Computed values

Crystal; Case; Method; Remark; Result
(0001)-oriented wurtzite-type AlN between Mo-terminated MoN(0001) electrodes at zero bias; 8 cation planes thick, NiAs-type MoN strained to fit the film, abrupt single-domain model, planes counted from the interface that the polarization points away from; r²SCAN+rVV10; not checked against measurements; "N(E_F) in cation plane 1 0.016 per eV per cation; N(E_F) in cation plane 2 0.0013 per eV per cation; N(E_F) in cation plane 3 0.00015 per eV per cation; N(E_F) in cation plane 4 2.1e-05 per eV per cation; N(E_F) in cation plane 5 9e-05 per eV per cation; N(E_F) in cation plane 6 0.00055 per eV per cation"
tetragonal KNbO3(001) thin film (space group P4mm) with vanadium (001) top and bottom electrodes shorted together; 17 cation planes thick, ending in NbO2, bcc V strained to fit the film, abrupt single-domain model, planes counted from the interface that the polarization points away from; r²SCAN+rVV10; "not checked against measurements; the electrode is strained by up to 5.8%"; "N(E_F) in cation plane 1 0.53 per eV per cation; N(E_F) in cation plane 2 0.0047 per eV per cation; N(E_F) in cation plane 3 0.032 per eV per cation; N(E_F) in cation plane 4 0.00057 per eV per cation; N(E_F) in cation plane 5 0.0030 per eV per cation; N(E_F) in cation plane 6 4.2e-05 per eV per cation"
a shorted capacitor of tetragonal (P4mm) PbTiO3 (001) between RuO2-ended SrRuO3(001) electrodes; 17 cation planes thick, ending in PbO, cubic perovskite SrRuO3 strained to fit the film, abrupt single-domain model, planes counted from the interface that the polarization points away from; r²SCAN+rVV10; not checked against measurements; "N(E_F) in cation plane 1 0.053 per eV per cation; N(E_F) in cation plane 2 0.016 per eV per cation; N(E_F) in cation plane 3 0.0017 per eV per cation; N(E_F) in cation plane 4 0.00048 per eV per cation; N(E_F) in cation plane 5 3.6e-05 per eV per cation; N(E_F) in cation plane 6 1.7e-05 per eV per cation"
W/o-Hf0.5Zr0.5O2/W stack in short circuit ((001)-oriented Pca2_1 film, (110)-oriented metal); 8 cation planes thick, ordered alloy, bcc W strained to fit the film, abrupt single-domain model, polarization counted from cubic fluorite, with 1/2 H added for each outermost cation at its top interface, polarized away from the top interface, planes counted from the interface that the polarization points away from; r²SCAN+rVV10; not checked against measurements; "N(E_F) in cation plane 1 0.083 per eV per cation; N(E_F) in cation plane 2 0.0044 per eV per cation; N(E_F) in cation plane 3 0.00017 per eV per cation; N(E_F) in cation plane 4 1.7e-05 per eV per cation; N(E_F) in cation plane 5 4.5e-05 per eV per cation; N(E_F) in cation plane 6 0.00058 per eV per cation"
Mo/o-Hf0.5Zr0.5O2/Mo stack in short circuit ((001)-oriented Pca2_1 film, (110)-oriented metal); 8 cation planes thick, ordered alloy, at -2% biaxial strain, bcc Mo strained to fit the film, abrupt single-domain model, polarization counted from cubic fluorite, planes counted from the interface that the polarization points away from; r²SCAN+rVV10; not checked against measurements; "N(E_F) in cation plane 1 0.085 per eV per cation; N(E_F) in cation plane 2 0.0046 per eV per cation; N(E_F) in cation plane 3 0.00023 per eV per cation; N(E_F) in cation plane 4 1.7e-05 per eV per cation; N(E_F) in cation plane 5 4e-05 per eV per cation; N(E_F) in cation plane 6 0.00056 per eV per cation"
w-Al0.67Sc0.33N(0001) capacitor (Mo(110) electrodes, shorted, V = 0); 8 cation planes thick, ordered alloy with zigzag chains of the rarer cation, bcc Mo strained to fit the film, abrupt single-domain model, with 1 N added for each outermost cation at its top interface, polarized toward the top interface, planes counted from the interface that the polarization points away from; r²SCAN+rVV10; not checked against measurements; "N(E_F) in cation plane 1 0.040 per eV per cation; N(E_F) in cation plane 2 0.0038 per eV per cation; N(E_F) in cation plane 3 0.00049 per eV per cation; N(E_F) in cation plane 4 5.9e-05 per eV per cation; N(E_F) in cation plane 5 5.8e-05 per eV per cation; N(E_F) in cation plane 6 0.00035 per eV per cation"
shorted capacitor of polar (Pca21) Hf0.5Zr0.5O2 (001) on Ti-ended TiN(111) and under W(110); 8 cation planes thick, ordered alloy, rock-salt TiN and bcc W strained to fit the film, abrupt single-domain model, polarization counted from cubic fluorite, polarized toward the top interface, planes counted from the interface that the polarization points away from; r²SCAN+rVV10; not checked against measurements; "N(E_F) in cation plane 1 0.19 per eV per cation; N(E_F) in cation plane 2 0.0077 per eV per cation; N(E_F) in cation plane 3 0.00080 per eV per cation; N(E_F) in cation plane 4 6.6e-05 per eV per cation; N(E_F) in cation plane 5 5.2e-05 per eV per cation; N(E_F) in cation plane 6 0.00059 per eV per cation"
Pca2_1 Hf0.5Zr0.5O2(001) ferroelectric capacitor with CoAl(110) top and bottom electrodes in short circuit; 8 cation planes thick, ordered alloy, CsCl-type CoAl strained to fit the film, abrupt single-domain model, polarization counted from cubic fluorite, planes counted from the interface that the polarization points away from; r²SCAN+rVV10; "not checked against measurements; the electrode is strained by up to 6.9%"; "N(E_F) in cation plane 1 0.031 per eV per cation; N(E_F) in cation plane 2 0.0021 per eV per cation; N(E_F) in cation plane 3 9.5e-05 per eV per cation; N(E_F) in cation plane 4 9.1e-06 per eV per cation; N(E_F) in cation plane 5 2.5e-05 per eV per cation; N(E_F) in cation plane 6 0.00036 per eV per cation"
t-PbTiO3(001) (space group P4mm) between Ru-terminated RuAl(001) electrodes in short circuit; 17 cation planes thick, ending in TiO2, CsCl-type RuAl strained to fit the film, abrupt single-domain model, planes counted from the interface that the polarization points away from; r²SCAN+rVV10; "not checked against measurements; the electrode is strained by up to 8.0%"; "N(E_F) in cation plane 1 0.15 per eV per cation; N(E_F) in cation plane 2 0.0066 per eV per cation; N(E_F) in cation plane 3 0.0032 per eV per cation; N(E_F) in cation plane 4 0.00017 per eV per cation; N(E_F) in cation plane 5 8.3e-05 per eV per cation; N(E_F) in cation plane 6 5.2e-06 per eV per cation"
Ru/o-HfO2/Ru stack in short circuit ((111)-oriented Pca2_1 film, (0001)-oriented metal); 6 cation planes thick, hcp Ru strained to fit the film, abrupt single-domain model, polarization counted from cubic fluorite, polarized from bottom to top, with one O vacancy in the outermost layer at the bottom interface, one per 45 Å², neutral cell, planes counted from the interface that the polarization points away from; r²SCAN+rVV10; not checked against measurements; "N(E_F) in cation plane 1 0.13 per eV per cation; N(E_F) in cation plane 2 0.0070 per eV per cation; N(E_F) in cation plane 3 0.00032 per eV per cation; N(E_F) in cation plane 4 0.00035 per eV per cation; N(E_F) in cation plane 5 0.0065 per eV per cation; N(E_F) in cation plane 6 0.14 per eV per cation"
a shorted capacitor of polar (Pca21) Hf0.5Zr0.5O2 (111) between Ru(0001) electrodes; 6 cation planes thick, ordered alloy, at -1% biaxial strain, hcp Ru strained to fit the film, abrupt single-domain model, polarization counted from cubic fluorite, planes counted from the interface that the polarization points away from; r²SCAN+rVV10; not checked against measurements; "N(E_F) in cation plane 1 0.086 per eV per cation; N(E_F) in cation plane 2 0.0050 per eV per cation; N(E_F) in cation plane 3 0.00025 per eV per cation; N(E_F) in cation plane 4 0.00031 per eV per cation; N(E_F) in cation plane 5 0.0056 per eV per cation; N(E_F) in cation plane 6 0.12 per eV per cation"
shorted FeCAP made of (001)-oriented Pca21 Hf0.5Zr0.5O2 and (111)-oriented, titanium-terminated TiN electrodes; 8 cation planes thick, ordered alloy, rock-salt TiN strained to fit the film, abrupt single-domain model, polarization counted from cubic fluorite, with 1/6 O added for each outermost cation at its top interface, polarized away from the top interface, planes counted from the interface that the polarization points away from; r²SCAN+rVV10; "not checked against measurements; the film became distorted at an interface"; "N(E_F) in cation plane 1 0.21 per eV per cation; N(E_F) in cation plane 2 0.012 per eV per cation; N(E_F) in cation plane 3 0.0019 per eV per cation; N(E_F) in cation plane 4 0.00039 per eV per cation; N(E_F) in cation plane 5 0.0015 per eV per cation; N(E_F) in cation plane 6 0.018 per eV per cation"
Nb/o-Hf0.5Zr0.5O2/Nb stack in short circuit ((001)-oriented Pca2_1 film, (110)-oriented metal); 8 cation planes thick, ordered alloy, bcc Nb strained to fit the film, abrupt single-domain model, polarization counted from cubic fluorite, planes counted from the interface that the polarization points away from; r²SCAN+rVV10; not checked against measurements; "N(E_F) in cation plane 1 0.14 per eV per cation; N(E_F) in cation plane 2 0.0082 per eV per cation; N(E_F) in cation plane 3 0.00074 per eV per cation; N(E_F) in cation plane 4 9e-05 per eV per cation; N(E_F) in cation plane 5 0.00016 per eV per cation; N(E_F) in cation plane 6 0.0020 per eV per cation"
VN(111)/Pca2_1-ZrO2(111)/VN(111) junction in short circuit with V termination of both electrodes; 6 cation planes thick, rock-salt VN strained to fit the film, abrupt single-domain model, polarization counted from cubic fluorite, planes counted from the interface that the polarization points away from; r²SCAN+rVV10; "not checked against measurements; the electrode is strained by up to 6.5%; an electrode reconstructed; the film became distorted at an interface"; "N(E_F) in cation plane 1 0.14 per eV per cation; N(E_F) in cation plane 2 0.010 per eV per cation; N(E_F) in cation plane 3 0.00075 per eV per cation; N(E_F) in cation plane 4 0.00032 per eV per cation; N(E_F) in cation plane 5 0.0055 per eV per cation; N(E_F) in cation plane 6 0.090 per eV per cation"
shorted thin-film capacitor of wurtzite-structured GaN(0001) with N-terminated TiN(111) as top and bottom electrodes; 8 cation planes thick, rock-salt TiN strained to fit the film, abrupt single-domain model, planes counted from the interface that the polarization points away from; r²SCAN+rVV10; "not checked against measurements; the electrode is strained by up to 6.6%; an electrode reconstructed"; "N(E_F) in cation plane 1 0.0050 per eV per cation; N(E_F) in cation plane 2 0.00039 per eV per cation; N(E_F) in cation plane 3 3.5e-05 per eV per cation; N(E_F) in cation plane 4 9.4e-06 per eV per cation; N(E_F) in cation plane 5 2.5e-05 per eV per cation; N(E_F) in cation plane 6 0.00010 per eV per cation"
short-circuited Pt(111)/Hf0.5Zr0.5O2(111)/Pt(111) capacitor with the film in the ferroelectric Pca2_1 phase; 4 cation planes thick, ordered alloy, fcc Pt strained to fit the film, abrupt single-domain model, polarization counted from cubic fluorite, planes counted from the interface that the polarization points away from; r²SCAN+rVV10; "not checked against measurements; an electrode reconstructed"; "N(E_F) in cation plane 1 0.029 per eV per cation; N(E_F) in cation plane 2 0.0020 per eV per cation; N(E_F) in cation plane 3 0.0024 per eV per cation; N(E_F) in cation plane 4 0.038 per eV per cation"